[DFT-r2SCAN] Na₂SrMgP₂O₈ [P2₁/c]: m*_DOS (electrons) = 0.47 m_0, effective density of states in the conduction band at room temperature = 8.2e+18 cm^-3, E_CB2 − E_CB1 = 0.84 eV, hole eff. mass = 11 m_0, density-of-states mass md* for holes = 7.6 m_0, Nv at room temperature = 5.3e+20 cm^-3
[r2SCAN+rVV10] PuFr₂O₂Cl₄ [C2/m]: m*_DOS (electrons) = 10 m_0, effective density of states in the conduction band at room temperature = 8.2e+20 cm^-3, splitting between the lowest CB and the next like-spin CB = 0.15 eV, energy offset to the CBM of the other spin channel = 0.32 eV, hole eff. mass = 4.1 m_0, density-of-states mass md* for holes = 2.8 m_0
[r2SCAN+U] Mn₄LiO₈ [P2₁2₁2₁]: m*_DOS (electrons) = 3.8 m_0, effective density of states in the conduction band at room temperature = 1.8e+20 cm^-3, splitting between the lowest CB and the next like-spin CB = 0.00 eV, hole eff. mass = 12 m_0, density-of-states mass md* for holes = 15 m_0, Nv at room temperature = 1.4e+21 cm^-3
[DFT-r2SCAN] Zn₄Li₃RbF₁₂ [Im3̄]: m*_DOS (electrons) = 0.53 m_0, effective density of states in the conduction band at room temperature = 9.7e+18 cm^-3, E_CB2 − E_CB1 = 3.88 eV, hole eff. mass = 2.2 m_0, density-of-states mass md* for holes = 7.0 m_0, Nv at room temperature = 4.6e+20 cm^-3
[r2SCAN+rVV10] C₁₈H₁₂N₂S₂ [C2]: m*_DOS (electrons) = 7.1 m_0, effective density of states in the conduction band at room temperature = 4.8e+20 cm^-3, E_CB2 − E_CB1 = 0.12 eV, hole eff. mass = 3.4 m_0, density-of-states mass md* for holes = 3.1 m_0, Nv at room temperature = 1.4e+20 cm^-3
[r2SCAN+U] WRb₃Cl₂F₆ [P3̄m1]: m*_DOS (electrons) = 36 m_0, effective density of states in the conduction band at room temperature = 5.5e+21 cm^-3, splitting between the lowest CB and the next like-spin CB = 0.00 eV, density-of-states mass md* for holes = 22 m_0, Nv at room temperature = 2.5e+21 cm^-3, VB1–VB2 splitting in the spin channel of the VBM = 1.03 eV
[r2SCAN+U] Tl2ZnMnF6 [Fm-3m]: m*_DOS (electrons) = 0.52 m_0, effective density of states in the conduction band at room temperature = 9.5e+18 cm^-3, splitting between the lowest CB and the next like-spin CB = 0.21 eV, hole eff. mass = 1.7 m_0, density-of-states mass md* for holes = 3.1 m_0, Nv at room temperature = 1.4e+20 cm^-3
[DFT-r2SCAN] RuNiZr₂Sb₂ [I4̄2d]: m*_DOS (electrons) = 1.2 m_0, effective density of states in the conduction band at room temperature = 3.5e+19 cm^-3, E_CB2 − E_CB1 = 0.00 eV, hole eff. mass = 0.75 m_0, density-of-states mass md* for holes = 0.69 m_0, Nv at room temperature = 1.4e+19 cm^-3
[r2SCAN+rVV10] C₄N₅S₃ [P1̄]: m*_DOS (electrons) = 6.7 m_0, effective density of states in the conduction band at room temperature = 4.3e+20 cm^-3, splitting between the lowest CB and the next like-spin CB = 0.00 eV, hole eff. mass = 5.0 m_0, density-of-states mass md* for holes = 6.9 m_0, Nv at room temperature = 4.5e+20 cm^-3
[r2SCAN+rVV10] OsNaH₂Br₈ [C2/m]: m*_DOS (electrons) = 3.5 m_0, effective density of states in the conduction band at room temperature = 1.6e+20 cm^-3, splitting between the lowest CB and the next like-spin CB = 0.11 eV, hole eff. mass = 1.4 m_0, density-of-states mass md* for holes = 2.5 m_0, Nv at room temperature = 1e+20 cm^-3
[DFT-r2SCAN] Ag2GeTeO6 [R3]: m*_DOS (electrons) = 0.28 m_0, effective density of states in the conduction band at room temperature = 3.7e+18 cm^-3, E_CB2 − E_CB1 = 3.72 eV, hole eff. mass = 2.0 m_0, density-of-states mass md* for holes = 8.4 m_0, Nv at room temperature = 6.2e+20 cm^-3
[DFT-r2SCAN] LiBiO₃ (lithium bismuthate) [Pccn]: m*_DOS (electrons) = 0.31 m_0, effective density of states in the conduction band at room temperature = 4.2e+18 cm^-3, E_CB2 − E_CB1 = 1.29 eV, hole eff. mass = 2.8 m_0, density-of-states mass md* for holes = 4.5 m_0, Nv at room temperature = 2.4e+20 cm^-3
[DFT-r2SCAN] Ag₂YIO₆ [R3̄]: m*_DOS (electrons) = 0.36 m_0, effective density of states in the conduction band at room temperature = 5.4e+18 cm^-3, E_CB2 − E_CB1 = 2.53 eV, hole eff. mass = 3.4 m_0, density-of-states mass md* for holes = 7.9 m_0, Nv at room temperature = 5.6e+20 cm^-3
[DFT-r2SCAN] CsPb(CO₃)F (cesium lead carbonate fluoride) [P6̄m2]: m*_DOS (electrons) = 0.84 m_0, effective density of states in the conduction band at room temperature = 1.9e+19 cm^-3, E_CB2 − E_CB1 = 1.76 eV, hole eff. mass = 0.85 m_0, density-of-states mass md* for holes = 1.5 m_0, Nv at room temperature = 4.4e+19 cm^-3
[DFT-r2SCAN] KSeF₅ [Pnma]: m*_DOS (electrons) = 1.2 m_0, effective density of states in the conduction band at room temperature = 3.2e+19 cm^-3, E_CB2 − E_CB1 = 0.61 eV, hole eff. mass = 15 m_0, density-of-states mass md* for holes = 20 m_0, Nv at room temperature = 2.2e+21 cm^-3
[DFT-r2SCAN] Ag₃NaCs₄F₁₂ [I4/mmm]: m*_DOS (electrons) = 3.8 m_0, effective density of states in the conduction band at room temperature = 1.9e+20 cm^-3, splitting between the lowest CB and the next like-spin CB = 0.00 eV, hole eff. mass = 1.6 m_0, density-of-states mass md* for holes = 2.7 m_0, Nv at room temperature = 1.1e+20 cm^-3
[DFT-r2SCAN] Cd4Al6MoO16 [I-43m]: m*_DOS (electrons) = 0.52 m_0, effective density of states in the conduction band at room temperature = 9.5e+18 cm^-3, E_CB2 − E_CB1 = 1.49 eV, hole eff. mass = 7.6 m_0, density-of-states mass md* for holes = 15 m_0, Nv at room temperature = 1.5e+21 cm^-3
[r2SCAN+rVV10] C₂₄H₃₂N₁₀NiO₁₀ [P1̄]: m*_DOS (electrons) = 9.0 m_0, effective density of states in the conduction band at room temperature = 6.7e+20 cm^-3, splitting between the lowest CB and the next like-spin CB = 0.04 eV, energy offset to the CBM of the other spin channel = 0.00 eV, hole eff. mass = 16 m_0, density-of-states mass md* for holes = 6.2 m_0
[r2SCAN+U] VMn₃O₆ [Cmc2₁]: m*_DOS (electrons) = 7.3 m_0, effective density of states in the conduction band at room temperature = 5e+20 cm^-3, splitting between the lowest CB and the next like-spin CB = 0.32 eV, hole eff. mass = 3.9 m_0, density-of-states mass md* for holes = 5.4 m_0, Nv at room temperature = 3.1e+20 cm^-3
[r2SCAN+rVV10] BiCa₂Rb₂As [P4mm]: m*_DOS (electrons) = 0.22 m_0, effective density of states in the conduction band at room temperature = 2.6e+18 cm^-3, E_CB2 − E_CB1 = 0.91 eV, hole eff. mass = 2.5 m_0, density-of-states mass md* for holes = 12 m_0, Nv at room temperature = 1.1e+21 cm^-3
[r2SCAN+U+rVV10] CoOHCl [P6₃mc]: m*_DOS (electrons) = 16 m_0, effective density of states in the conduction band at room temperature = 1.6e+21 cm^-3, splitting between the lowest CB and the next like-spin CB = 0.46 eV, hole eff. mass = 2.6 m_0, density-of-states mass md* for holes = 5.5 m_0, Nv at room temperature = 3.2e+20 cm^-3
[r2SCAN+rVV10] Cu₂SO₄ (cuprous sulfate) [Fddd]: m*_DOS (electrons) = 0.92 m_0, effective density of states in the conduction band at room temperature = 2.2e+19 cm^-3, E_CB2 − E_CB1 = 0.90 eV, hole eff. mass = 3.4 m_0, density-of-states mass md* for holes = 7.5 m_0, Nv at room temperature = 5.1e+20 cm^-3
[DFT-r2SCAN] Al₃CuCs₂F₁₂ [R3̄m]: m*_DOS (electrons) = 0.54 m_0, effective density of states in the conduction band at room temperature = 9.9e+18 cm^-3, E_CB2 − E_CB1 = 2.23 eV, energy spacing of the two uppermost valence bands = 0.00 eV
[r2SCAN+rVV10] C₁₇H₁₆N₂ [I4₁]: m*_DOS (electrons) = 14 m_0, effective density of states in the conduction band at room temperature = 1.3e+21 cm^-3, E_CB2 − E_CB1 = 0.00 eV, hole eff. mass = 5.3 m_0, density-of-states mass md* for holes = 8.3 m_0, Nv at room temperature = 6e+20 cm^-3